a-InGaZnO₄ model prepared by cooling at 3 K/ps, O atom (bonded to 1 In, 1 Ga and 1 Zn; 3.19 Å from the defect) at interstitial H (charge +1; as a hydroxyl; nearest metals Zn at 2.5 Å, In at 2.6 Å, Ga at 2.9 Å, Zn at 2.9 Å and Zn at 3.1 Å) by HSE06 on r2SCAN geometries (remark: such values missed their lab check; a learned potential made the glass; includes a lasting rearrangement of the glass) → ¹⁷O quadrupole coupling constant (C_Q) 4.29 MHz
dissociation of adsorbed AlHCl into adsorbed AlH and Cl on Ru(0001) by r2SCAN+rVV10//rev-vdW-DF2 (remark: this method puts whole depositions too far uphill) → reaction energy with each species adsorbed separately 0.23 eV